DFT results

Q: What does r2SCAN give for half-Heusler LiCdAs (space group F-43m)?
A: The averaged LO-phonon energy E_LO is 29 meV.

Task: estimate the r²SCAN+U result for Sr2MnO3F (space group P4/nmm) (remark: without LO-TO splitting).
Answer: highest phonon wavenumber at q = 0 (without LO–TO splitting) 589 1/cm

Task: estimate the r²SCAN+U+rVV10 result for C4H6Mn2O6 (space group P21/c).
Answer: rms atomic displacement of manganese per Cartesian direction at 0 K 0.048 Å, rms atomic displacement of hydrogen per Cartesian direction at 0 K 0.153 Å, rms atomic displacement of carbon per Cartesian direction at 0 K 0.065 Å and rms atomic displacement of oxygen per Cartesian direction at 0 K 0.066 Å

Task: estimate the r²SCAN+rVV10 result for Ba2FeSbS5 (space group Pnma) (at 600 K).
Answer: a-axis lattice thermal conductivity of a single 100 nm grain 0.69 W m-1 K-1, lattice thermal conductivity κ_L of an individual 100 nm crystallite along the b axis 0.75 W m-1 K-1 and grain-interior phonon thermal conductivity parallel to c at 100 nm grain size 0.68 W m-1 K-1

Q: What does r2SCAN give for G-phase Ta6Co16Si7?
A: The rms atomic displacement of tantalum per Cartesian direction at 0 K is 0.029 Å, the rms atomic displacement of cobalt per Cartesian direction at 0 K is 0.036 Å and the rms atomic displacement of silicon per Cartesian direction at 0 K is 0.043 Å.

Task: estimate the PBEsol on HSE06 bands + spin-orbit coupling result for holes in the valence band of AgCd2InS4 (space group I-42m).
Answer: conductivity effective mass along a at room temperature 1.2 m₀ and transport effective mass in the c direction at room temperature 0.72 m₀

Q: What does r²SCAN+rVV10 give for Ba2P2Se6 (space group P21/c) (at T = 600 K)?
A: The a-axis lattice thermal conductivity of a single 100 nm grain is 0.46 W m-1 K-1, the lattice thermal conductivity κ_L of an individual 100 nm crystallite along the b axis is 0.41 W m-1 K-1 and the grain-interior phonon thermal conductivity parallel to c at 100 nm grain size is 0.62 W m-1 K-1.

Q: What does r²SCAN+rVV10 and r²SCAN give for AgC4N3 (space group Ima2)?
A: The stiffness coefficient c44 is 9.3 GPa, the stiffness coefficient c55 is 0.6 GPa and the stiffness coefficient c66 is 4.9 GPa.

Q: What does r²SCAN+rVV10 give for NaSrP (space group P-62m)?
A: The shortest Na–P distance is 2.90 Å and the shortest Sr–P distance is 3.17 Å.

Task: estimate the r²SCAN+rVV10 result for K4EuP2S8 (space group Ibam) (at 300 K).
Answer: cutoff frequency for 50% of the phonon heat transport 34 1/cm and cutoff frequency for 90% of the phonon heat transport 117 1/cm

Q: What does r²SCAN + spin-orbit coupling give for electrons in PtS (space group P42/mmc) (remark: The undoped crystal's own electrons and holes change the coefficient by 10 μV/K or more up to 10¹⁸ per cm³ at 600 K and up to 10¹⁹ at 900 K, and the second set's often at heavier doping and lower temperature too. Those values hang on the gap, and on giving electrons and holes the same relaxation time. r2SCAN usually makes a gap too narrow. HSE06 gives these bands a gap of 1.48 eV)?
A: The thermopower at 600 K for a doping level of 1e+18 cm⁻³ is -642 uV/K, the thermopower at 600 K for a doping level of 1e+19 cm⁻³ is -466 uV/K, the thermopower at 600 K for a doping level of 1e+20 cm⁻³ is -270 uV/K and the thermopower at 600 K for a doping level of 1e+21 cm⁻³ is -97 uV/K.

Q: What does r2SCAN give for PrRuGe (space group P4/nmm)?
A: The energy below which phonons contribute half of the electrical resistivity at 77 K is 11 meV.

Q: What does r2SCAN give for cubic RbMgF3 (at T = 300 K)?
A: The 3rd-order/2nd-order force ratio in percent for thermal displacements with classical statistics is 18, the percentage share of four-phonon interactions in the scattering of heat-conducting phonons is 10 and the percentage contribution of tunneling to thermal conductivity is 6.

Task: estimate the r²SCAN + spin-orbit coupling result for holes in the valence band of monoclinic InVO4 (space group C2/m).
Answer: peak relaxation-time-normalized power factor at room temperature 7.6 ×10¹⁰ W/(m K² s), peak relaxation-time-normalized power factor at 600 K 13 ×10¹⁰ W/(m K² s) and peak relaxation-time-normalized power factor at 900 K 16 ×10¹⁰ W/(m K² s)

Q: What does r²SCAN+rVV10 give for BaGaAlS4 (space group P4/nbm)?
A: The volume per atom is 25.4 A^3/atom.

Q: What does r2SCAN give for Zr5Ga3O (space group P63/mcm)?
A: The ħω_max is 49 meV.